DFT results

Task: estimate the PBEsol result for a film, in (10-10) orientation, of Ti6SnSb2 (about 12 Å thick (on the ordered crystal's own axes)).
Answer: unit cell dimension a 3.742 Å, unit-cell edge length b 7.166 Å, mean distance to the closest neighbouring atom 2.729 Å and vertical height h between the lowest and highest atoms 10.57 Å

Q: What does r2SCAN give for Mo at a substitutional site (16-fold site) in niobium [P63/mmc] (1 in 36)?
A: The unit cell dimension a is 5.477 Å, the unit-cell edge length c is 8.619 Å, the doped-site bond distance d_avg, averaged over the 16 nearest neighbours is 3.193 Å and the volume change per atom is -0.374 %.

Q: What does r2SCAN give for a Pt-on-Pd substitution (12-fold site) in La3Pd5Si [C2/m] (1 in 20)?
A: The unit cell dimension a is 10.68 Å, the unit-cell edge length b is 13.21 Å, the unit-cell edge length c is 7.472 Å, the doped-site bond distance d_avg, averaged over the 2 nearest neighbours is 2.450 Å and the volume change per atom is -0.089 %.

Q: What does r2SCAN give for a C-on-B substitution in HfCo2B2 [I4/mmm] (1 in 10)?
A: The unit cell dimension a is 3.426 Å, the unit-cell edge length c is 8.451 Å, the doped-site bond distance d_avg, averaged over the 5 nearest neighbours is 2.003 Å and the volume change per atom is -0.826 %.

Q: What does r2SCAN give for a Ge-on-In substitution in Ca2Cu3InGa4 [P-4m2] (1 in 4)?
A: The unit cell dimension a is 4.154 Å, the unit-cell edge length c is 10.68 Å, the doped-site bond distance d_avg, averaged over the 8 nearest neighbours is 2.753 Å and the volume change per atom is -1.169 %.

Q: What does r2SCAN give for Ge6Si3C [Cm]?
A: The unit cell dimension a is 6.628 Å, the unit-cell edge length b is 3.826 Å and the unit-cell edge length c is 15.78 Å.

Q: What does r2SCAN give for V2MoOs [Fm-3m]?
A: The unit cell dimension a is 6.057 Å, the theoretical density is 11.60 g cm⁻³, the mean distance to the closest neighbouring atom is 2.623 Å and the average distance from V to its 8 nearest neighbors is 2.623 Å.

Q: What does r2SCAN give for ThCd2 [P6/mmm]?
A: The unit cell dimension a is 5.062 Å, the unit-cell edge length c is 3.438 Å, the theoretical density is 9.946 g cm⁻³, the mean distance to the closest neighbouring atom is 3.078 Å and the shortest nearest-neighbor distance is 2.922 Å.
When ThCd2 (P6/mmm) is measured, a = 5.005, c = 3.514 Å (AlB2 type).

Q: What does r2SCAN give for W6Mo [I4/mmm]?
A: The unit cell dimension a is 3.167 Å, the unit-cell edge length c is 22.15 Å, the theoretical density is 17.92 g cm⁻³, the mean distance to the closest neighbouring atom is 2.741 Å and the shortest nearest-neighbor distance is 2.738 Å.

Task: estimate the r2SCAN result for Mg2Ga3AlO8 [R3m].
Answer: unit cell dimension a 5.844 Å and unit-cell edge length c 14.27 Å

Task: estimate the r2SCAN result for an Al-on-Si substitution in YRh4Si2 [P42/mnm] (1 in 8).
Answer: unit cell dimension a 7.598 Å, unit-cell edge length c 3.751 Å, doped-site bond distance d_avg, averaged over the 6 nearest neighbours 2.484 Å and volume change per atom 0.594 %

Task: estimate the r2SCAN result for As substituting for Si in Nb4SiC2P [P-6m2] (1 in 4).
Answer: unit cell dimension a 3.293 Å, unit-cell edge length c 11.79 Å, doped-site bond distance d_avg, averaged over the 6 nearest neighbours 2.658 Å and volume change per atom 0.369 %